{"compound": "monoclinic La₃IrBiO", "space_group": "P2₁/m, #11", "method": "r2SCAN+rVV10", "Fermi-level DOS including spin-orbit effects [per eV per atom]": 0.73}
{"compound": "hexagonal NbWSe₄", "space_group": "P6̄m2, #187", "method": "r2SCAN+rVV10", "Fermi-level DOS including spin-orbit effects [per eV per atom]": 0.13}
{"compound": "tetragonal ScRhIrSn", "space_group": "I4̄m2, #119", "method": "DFT-r2SCAN", "Fermi-level DOS including spin-orbit effects [per eV per atom]": 0.24}
{"compound": "Sc12Pd6Bi", "space_group": "Im-3", "method": "DFT-r2SCAN", "Fermi-level DOS including spin-orbit effects [per eV per atom]": 0.51}